formula & space group & system & theory & result \\
\hline
K$_3$Cs$_5$S$_2$Se$_2$ & Cm & uniaxial [100] strain of +2.4% & r²SCAN & lattice constant a 19.34 Å; lattice constant b 5.649 Å; lattice constant c 9.791 Å; density 3.167 g/cm³; mean distance to the nearest neighbour 3.431 Å; shortest distance from S to its first shell of neighbours 3.313 Å \\
Nb$_2$Ba$_2$O$_7$ & C2/m & at a pressure of 16 GPa & BEEF-vdW & theoretical band gap 2.9 eV \\